Compound & Case & Method & Remark & Result \\
\hline
reaction Pt(CH3)3(Cp)* + H* → Pt(CH3)3* + CpH* on Si-terminated PtSi(011) (axes b < a < c) & - & r2SCAN+rVV10//rev-vdW-DF2 & this method puts whole depositions too far uphill & energy change of the surface reaction, each species adsorbed on its own -2.53 eV \\
OH-terminated a-SiO$_{2}$ (4.1 groups/nm²) following O–H* + Ru(tmm)(CO)$_{3}$(g) → O–Ru(CO)$_{3}$(tmm·H)* & reaction Ru(CO)3(tmm·H)* + H2 → Ru(CO)2(tmm·H)(H2)* + CO, lateral cell area: 1.45 nm² & ωB97M-V//r2SCAN+rVV10 & not checked against measurements; one patch of a glass that a learned potential made; the slab has a lower form & reaction energy before product desorption, relative to the separated reactants 0.62 eV; ΔE, separated reactants → separated products 0.79 eV; by-product desorption energy 0.17 eV \\
amorphous TiO$_{2}$ (4.1 OH/nm²) after the reaction O-H* + Ru(PhEt)(Et-chd) → O-Ru(PhEt)(Et-chd·H)* & reaction Ru(PhEt)(Et-chd·H)* + H2 → RuH(PhEt)(Et-chd·H)* + H* (with that H on an atom that held the fragment), lateral cell area: 1.46 nm² & optB88-vdW//r2SCAN+rVV10 & not checked against measurements; a product has no bond to the surface, and might desorb; one patch of a glass that a learned potential made; other bonds change too; the precursor's own reaction is doubtful & reaction energy before product desorption, relative to the separated reactants -0.08 eV \\
SiH$_{2}$Br$_{2}$* → SiH$_{2}$Br* + Br* on the Si-terminated NbSi$_{2}$(10-12) surface & - & optB88-vdW//rev-vdW-DF2 & not checked against measurements & energy change of the surface reaction, each species adsorbed on its own -0.78 eV \\
hydrogenated amorphous silicon carbonitride (SiCN:H) with 21% H (modelled as Si46N32C26H28) & reaction Si-N + NH3 → Si-NH2 + H-N of one molecule with one Si-N bond, at one 1.86 Å bond picked as typical, with the attacked Si bonded to 2 N and 2 C, and the leaving N to 3 Si at angles of 117° and 128° to the bond & r2SCAN on r2SCAN+rVV10 geometries & the same calculation in r2SCAN+rVV10 missed its lab check on reaction energies; the glass is a bond-switching model; other bonds change too; this glass's gap and easiest reactions may be those of defects; counted from a lower form of the glass & reaction energy relative to the gas-phase molecule and the pristine glass (negative = exothermic) 1.37 eV \\
bare Cu(111) & reaction SiMe3(NHSiMe3) → hmds* + H* (by N-H scission; SiMe3(NHSiMe3) = hexamethyldisilazane), 0.88 nm² cell & r2SCAN+rVV10 & not checked against measurements & ΔE$_{rxn}$ (separated reactants → adsorbed products, surface annealed) 0.11 eV \\
reaction Ir(MeCp)* + O* → Ir(cyclo[C(CH2)CHCHCHCH])* + OH* on Ir(211) & - & optB88-vdW//rev-vdW-DF2 & this method puts whole depositions too far uphill & energy change of the surface reaction, each species adsorbed on its own -0.54 eV \\
amorphous InGaZnO4 & reaction Zn-O + HF → Zn-F + H-O of one molecule with one Zn-O bond, at one 1.99 Å bond picked as typical, with the attacked Zn bonded to 4 O, and the leaving O to 3 Zn and 1 In at angles of 107°, 108° and 126° to the bond & rev-vdW-DF2 on r2SCAN+rVV10 geometries & the same calculation in r2SCAN+rVV10 missed its lab check on reaction energies; a learned potential made the glass; other bonds change too; the search is unsure in glasses with a metal; the molecule falls apart with no barrier & reaction energy relative to the gas-phase molecule and the pristine glass (negative = exothermic) 0.46 eV \\
porous low-k organosilicate glass (SiCOH) with two methyl groups per three Si atoms (simulated as Si$_{27}$C$_{18}$O$_{45}$H$_{54}$) & reaction Si-CH3 + NH3 → Si-NH2 + CH4 of one molecule with one Si-CH3 bond, one representative site, d(Si–C) = 1.83 Å, attacked Si bound to 3 O + 1 C, leaving C to 3 H + 1 Si, ∠Si–C–X = 110°, 110°, 112° & r2SCAN on r2SCAN+rVV10 geometries & the same calculation in r2SCAN+rVV10 missed its lab check on reaction energies; the glass is a bond-switching model & E$_{products}$ − E$_{reactants}$ (free molecule and empty glass as reactants, byproduct removed to the gas phase) -0.70 eV \\
reaction cyclo[CH2CH2CHCHCH]* → CpH* + H* on Si-terminated IrSi(011) (axes b < a < c) & - & RPBE//rev-vdW-DF2 & not checked against measurements & energy change of the surface reaction, each species adsorbed on its own 0.27 eV \\
hydrogenated amorphous silicon carbide (SiC:H) with 42% H (modelled as Si40C44H60) & reaction Si-C + H2 → Si-H + H-C of one molecule with one Si-C bond, at one 1.88 Å bond picked as typical, with the attacked Si bonded to 4 C, and the leaving C to 2 H and 2 Si at angles of 107°, 108° and 111° to the bond & r2SCAN+rVV10 & this method missed its lab check on reaction energies; the glass is a bond-switching model & reaction energy relative to the gas-phase molecule and the pristine glass (negative = exothermic) 1.05 eV \\
the reaction Al(CH3)(Cp)* → Al(CH3)* + (Cp)* on Al/Ir-terminated IrAl(110) & - & RPBE//rev-vdW-DF2 & this method puts whole depositions too far uphill & energy change of the surface reaction, each species adsorbed on its own -0.05 eV \\